Simulation summary

Si/Ce co-substituted Pca2₁ ZrO2 (Si on 3.12% of cation sites, Ce on 3.12% of cation sites), at zero stress, single quasirandom Zr30SiCeO64 supercell without domain walls, tensor axes: 1 long axis, 3 along P (P = 0 in fluorite) by r2SCAN+rVV10 -> clamped-ion piezoelectric constant e33 0.62 C/m², internal-strain part of the piezoelectric constant e33 -2.50 C/m², clamped-ion elastic constant C33 428 GPa